- an O vacancy in amorphous InGaZnO4 (cooled at 270 K/ps), 168-atom sample no. 4: r2SCAN + transition-state theory (remark: a learned potential made the glass; not checked against measurements; corrected for the glass's own relaxation) log10 D (cm²/s) at 100 °C, q = +2 -25.7, log10 D (cm²/s) at 200 °C, q = +2 -20.5, log10 D (cm²/s) at 300 °C, q = +2 -17.2, log10 D (cm²/s) at 400 °C, q = +2 -14.8